clean AlN(10-10), C atom (in C9H24HfN3; bonded to 3 H and N; C-N 1.45 Å; one of 2 alike) of reacted Hf(NEtMe)4 (split into C9H24HfN3 (on Al and N) and C3H8N (on Al)), θ = 0.59 nm⁻² by r2SCAN ΔSCF on r2SCAN+rVV10 geometries (remark: not checked against measurements; other products may be lower) -> core-level C 1s binding-energy shift relative to C bonded to 3 H and N in gaseous Hf(NEtMe)4, a mean over 4 such atoms 0.16 eV, initial-state component of the C 1s core-level shift (CLS) with respect to C bonded to 3 H and N in the free Hf(NEtMe)4 molecule, averaged over the 4 such atoms 1.03 eV, relaxation part of the C 1s core-level binding-energy shift relative to C with 3 H and N neighbors in isolated gas-phase tetrakis(ethylmethylamino)hafnium, averaged over 4 such atoms -0.87 eV
amorphous In-Ga-Zn-O (In:Ga:Zn = 3:1:2), In atom (bonded to 6 O; 3.60 Å from the defect) at interstitial H (charge -1; as H on metal; nearest metals Zn at 1.7 Å, In at 1.8 Å, In at 2.8 Å, In at 2.8 Å and Ga at 3.4 Å) by HSE06 on r2SCAN geometries (remark: such values missed their lab check, which had only other elements; a learned potential made the glass; usually not the lowest form at this charge; the sign means little, as η is near 1) -> ¹¹⁵In quadrupole coupling C_Q (eQV_zz/h) -199 MHz